DFT results

Ru5Os3PdPt (R3m) was studied in r2SCAN, where its cell volume per atom equals 14.0 A^3/atom.
CdMnSn2O7 (Cmcm) was studied in r2SCAN, where its D_calc equals 6.92 g/cm3, its energy relative to the most stable decomposition products equals 52 meV atom⁻¹ and its E_coh per atom equals 4.57 eV/atom.
Within HSE06, monoclinic KSr2Y2Ge2O8(AsO4) (P2_1/m, no. 11) is found to have a calculated lowest direct bandgap of 4.76 eV, a calculated band gap including spin-orbit coupling of 4.76 eV, a D_calc of 4.19 g/cm3 and an energy relative to the most stable decomposition products of 120 meV atom⁻¹.
tetragonal Ru3Nb4O14 (P4_2/mnm, no. 136) was studied in SCAN, where its formation energy equals -2.26 eV/atom.
Within r2SCAN, rhombohedral Th4N5 (R-3m, no. 166) is found to have a modulus of rigidity of 60 GPa and a tensile modulus of 160 GPa.
Within r2SCAN+D4, monoclinic LiSiO(OH)3 (Pc, no. 7) is found to have a total magnetic moment per atom of 0.00 μB/atom.
Within HSE06, monoclinic Hf2N2Te (P2_1/m, no. 11) is found to have a calculated lowest direct bandgap of 2.25 eV and a calculated band gap including spin-orbit coupling of 1.55 eV.
Experiment gives Cu2O (Pn-3m) a band gap of 2.1 eV (298 K). Within r2SCAN+U+rVV10, monoclinic cuprous oxide (Cu2O) (C2/m, no. 12) is found to have a calculated lowest direct bandgap of 1.00 eV.
hexagonal beryllium polonide (BePo) (P6_3mc, no. 186) was studied in G0W0 from r2SCAN (with r2SCAN's spin-orbit coupling added), where its calculated lowest direct energy gap at the G0W0 level including spin–orbit interaction equals 2.04 eV and its calculated difference between the direct and fundamental band gaps (G0W0+SOC) equals 0.06 eV.
monoclinic RhSbP (P2_1/c, no. 14) was studied in the study of doping limits (r2SCAN+rVV10, against HSE06's band edges), where its lowest Fermi level attainable by p-type doping, referenced to the VBM equals -0.87 eV and its n-type doping limit below the conduction band minimum equals -0.74 eV.
Au at an interstitial site in monoclinic CaGe4O9 (C2, no. 5) was studied in the study of a defect (r2SCAN, against HSE06's band edges), where its defect formation energy E_f (E_F at midgap, most favorable chemical potentials) equals 1.89 eV and its formation energy of interstitial Au at mid-gap, referenced to elemental Au equals 1.89 eV.
orthorhombic Ca2CoFeO5 (Ima2, no. 46) was studied in r2SCAN, where its maximum local magnetic moment equals 3.70 μB, its μ_0M_s equals 0.00 T and its ferromagnetic stabilization energy relative to the lowest competing magnetic order equals -194 meV per magnetic atom.